Computed values

According to r2SCAN + SOC, conduction-band electrons in MgSeO3·2H2O (No. 14) has a Seebeck coefficient at 300 K (doping 1e+18 per cm³) of -602 μV/K, a Seebeck coefficient at 300 K (doping 1e+19 per cm³) of -405 μV/K, a Seebeck coefficient at 300 K (doping 1e+20 per cm³) of -216 μV/K and a Seebeck coefficient at 300 K (doping 1e+21 per cm³) of -75 μV/K.